Calculated properties

At the PBEsol on HSE06 geometries level, a carbon–vacancy defect pair ($\mathrm{C_{Si}}$–$\mathrm{v_{Si}}$) in 4H-carborundum (space group P6$_3$mc, no. 186) (4H host, -2 charge state, spin-1 center at hexagonal and quasi-cubic Si sites, symmetry close to C1) shows a net spin magnetization summed over all C sites of 1.87 electrons and a net spin magnetization summed over all Si sites of 0.13 electrons.